First-principles data

amorphous SiO2 surface with an OH density of 4.1 nm⁻², reaction Mo(CO)6 → Mo(CO)5* + CO at a full inhibitor layer of HCOOH (bound by HCOOH + OH* → CHO2* + H2O; 4.1 per nm²), less one molecule per cell,, 1.45 nm² supercell; optB88-vdW//r2SCAN+rVV10 (remark: not checked against measurements; one patch of a glass that a learned potential made; the slab has a lower form); ΔETS (vs. separated reactants): 0.85 eV; surface reaction barrier starting from the adsorbed state: 1.90 eV; transition-state destabilization by the inhibitor (positive if raised), inhibited minus uninhibited surface at their respective best sites: 0.71 eV; reaction energy from the separated reactants to the adsorbed products: 0.65 eV; E(separated products) − E(separated reactants): 0.83 eV
monoclinic Al7BN8 (space group #8), substitutional indium impurity at the aluminum site, chemically ordered alloy, 4b site, 4 N neighbors, mean bond length 1.90 Å; hybrid DFT (HSE06) (remark: a charge may not be stable; the host's gap may be too narrow); (+2/+3) level relative to the valence band maximum: 0.15 eV; (+2/+3) level's depth below the conduction band minimum: 4.91 eV